First-principles data

1. hexagonal Ag4Mg6Y (space group P-6m2): r²SCAN imaginary dielectric function ε2 (interband only) at 0.5 eV 100, imaginary dielectric function ε2 (interband only) at 0.75 eV 51, imaginary dielectric function ε2 (interband only) at 1 eV 26, imaginary dielectric function ε2 (interband only) at 1.25 eV 21, imaginary dielectric function ε2 (interband only) at 1.5 eV 16, imaginary dielectric function ε2 (interband only) at 2 eV 13
2. monoclinic GaPt3Pd4 (space group C2/m): r²SCAN imaginary dielectric function ε2 (interband only) at 0.5 eV 120, imaginary dielectric function ε2 (interband only) at 0.75 eV 65, imaginary dielectric function ε2 (interband only) at 1 eV 45, imaginary dielectric function ε2 (interband only) at 1.25 eV 37, imaginary dielectric function ε2 (interband only) at 1.5 eV 29, imaginary dielectric function ε2 (interband only) at 2 eV 19
3. rhombohedral Au3Mg2Sc2 (space group R-3m): r²SCAN imaginary dielectric function ε2 (interband only) at 0.5 eV 41, imaginary dielectric function ε2 (interband only) at 0.75 eV 46, imaginary dielectric function ε2 (interband only) at 1 eV 55, imaginary dielectric function ε2 (interband only) at 1.25 eV 41, imaginary dielectric function ε2 (interband only) at 1.5 eV 26, imaginary dielectric function ε2 (interband only) at 2 eV 16
4. tetragonal Al2GaPd6 (space group P4_2/mnm): r²SCAN imaginary dielectric function ε2 (interband only) at 0.5 eV 95, imaginary dielectric function ε2 (interband only) at 0.75 eV 57, imaginary dielectric function ε2 (interband only) at 1 eV 28, imaginary dielectric function ε2 (interband only) at 1.25 eV 17, imaginary dielectric function ε2 (interband only) at 1.5 eV 13, imaginary dielectric function ε2 (interband only) at 2 eV 11
5. orthorhombic YPTe (space group Pnma): r²SCAN imaginary dielectric function ε2 (interband only) at 0.5 eV 11, imaginary dielectric function ε2 (interband only) at 0.75 eV 6.4, imaginary dielectric function ε2 (interband only) at 1 eV 4.3, imaginary dielectric function ε2 (interband only) at 1.25 eV 6.0, imaginary dielectric function ε2 (interband only) at 1.5 eV 5.9, imaginary dielectric function ε2 (interband only) at 2 eV 10
6. LaCu6In6 (space group Immm): r²SCAN imaginary dielectric function ε2 (interband only) at 3 eV 15, imaginary dielectric function ε2 (interband only) at 5 eV 6.2
7. La3GaN (space group Pm-3m): r2SCAN+rVV10 imaginary dielectric function ε2 (interband only) at 3 eV 7.1, imaginary dielectric function ε2 (interband only) at 5 eV 8.6
8. hexagonal AlCu3Y2 (space group P6_3/mmc): r²SCAN imaginary dielectric function ε2 (interband only) at 3 eV 8.6, imaginary dielectric function ε2 (interband only) at 5 eV 7.1
9. MgZrNiRh (space group F-43m): r²SCAN imaginary dielectric function ε2 (interband only) at 0.5 eV 81, imaginary dielectric function ε2 (interband only) at 0.75 eV 35, imaginary dielectric function ε2 (interband only) at 1 eV 14, imaginary dielectric function ε2 (interband only) at 1.25 eV 13, imaginary dielectric function ε2 (interband only) at 1.5 eV 8.3, imaginary dielectric function ε2 (interband only) at 2 eV 13
10. monoclinic ordered SrPt3Ge0.5Si0.5 (space group C2/m): r²SCAN imaginary dielectric function ε2 (interband only) at 3 eV 14, imaginary dielectric function ε2 (interband only) at 5 eV 4.6
11. cubic AlGa12Y4 (space group Im-3m): r²SCAN imaginary dielectric function ε2 (interband only) at 0.5 eV 111, imaginary dielectric function ε2 (interband only) at 0.75 eV 60, imaginary dielectric function ε2 (interband only) at 1 eV 55, imaginary dielectric function ε2 (interband only) at 1.25 eV 54, imaginary dielectric function ε2 (interband only) at 1.5 eV 49, imaginary dielectric function ε2 (interband only) at 2 eV 31
12. tetragonal CuLaSiN (space group P4/nmm): r²SCAN imaginary dielectric function ε2 (interband only) at 0.5 eV 11, imaginary dielectric function ε2 (interband only) at 0.75 eV 13, imaginary dielectric function ε2 (interband only) at 1 eV 8.2, imaginary dielectric function ε2 (interband only) at 1.25 eV 5.2, imaginary dielectric function ε2 (interband only) at 1.5 eV 5.3, imaginary dielectric function ε2 (interband only) at 2 eV 8.2